Simulation summary

We ran HSE06@PBE on Zr₃HfO₈ (space group P-4m2) (-1% biaxial strain in the (001) plane) and found that its calculated electronic band gap is 6.22 eV.

We ran optB88-vdW on rock-salt HgTe (space group Fm-3m) (started as P3121) (remark: doubtful: the cell's symmetry or starting geometry may have kept it from a lower structure) and found that its calculated electronic band gap is 0.00 eV. In experiments on HgTe (F-43m), the band gap is 0.0 eV (300 K).

We ran PBE on a sheet of MoS2 (-1.2% biaxial strain in its plane) and found that its calculated electronic band gap is 1.81 eV.

When ScGa₂AlO₆ (space group R3) (+2.4% uniaxial strain along [0001]) is calculated with GLLB-SC, the calculated electronic band gap is 6.78 eV.

We ran optB88-vdW on TiNb₅N₆ (space group P-6m2) and found that its calculated electronic band gap is 0.00 eV.

When NiCuAl2 (space group P4/mmm) (+3% uniaxial strain along [001]) is calculated with PBE, the calculated electronic band gap is 0.00 eV.

We ran AM05 on NaO₄I (space group I4₁/a) (-1.2% uniaxial strain along [110]) and found that its calculated electronic band gap is 1.93 eV.

When rock-salt NaCl (space group Fm-3m) (+1% uniaxial strain along [001]) is calculated with GW (G0W0 from PBEsol), the calculated electronic band gap is 7.96 eV. When unstrained NaCl (NaCl structure, Fm-3m) is measured, the band gap is 8.6 eV.

When Y3GeN3O2 (space group Fmm2) (+1.5% biaxial strain in the (001) plane, other dimensions held) is calculated with HSE06@PBE, the calculated electronic band gap is 3.61 eV.

When Ti₃V₃Al₂C₄ (space group P3m1) (on the lattice of Ti3Ta3Al2C4) is calculated with PBEsol, the calculated electronic band gap is 0.00 eV.

When BaSnO₂Se (space group P4/mmm) is calculated with r2SCAN, the calculated electronic band gap is 0.00 eV.

We ran vdW-DF on ReSTe (space group P6₃mc) and found that its calculated electronic band gap is 0.00 eV.